| compound | case | theory | remark | log10 of the forward rate coefficient in s⁻¹ at 200 °C | log10 of the forward rate coefficient in s⁻¹ at 300 °C | log10 of the forward rate coefficient in s⁻¹ at 400 °C | log10 of the unblocked reaction probability per gas-surface encounter at 300 °C (no blocking by the layer) |
|---|---|---|---|---|---|---|---|
| elementary step SiHCl₃* → SiCl₃* + H* on the Cp-precovered (4.0 per nm²) Si-terminated CoSi₂(111) surface | in-plane cell area 1.49 nm² | harmonic transition-state theory on optB88-vdW//rev-vdW-DF2 | the same calculation in rev-vdW-DF2 missed its lab check on clean surfaces' barriers; the layer has a lower arrangement that the search missed; the barrier may be too low, as DFT didn't follow the whole path; may be too fast, as any rise to the separated fragments isn't counted | -2.2 | 0.4 | 2.3 | -10.7 |